DFT results

With HSE06 hybrid DFT, we obtain for Ba2 O4 Ti1 (I4/mmm, tetragonal) a net magnetic moment μ of 0.0 μ_B/atom.

With r2SCAN+D4, we obtain for Bi1 Br1 Cl1 I1 (Pnma, orthorhombic) a net magnetic moment μ of 0.0 μ_B/atom.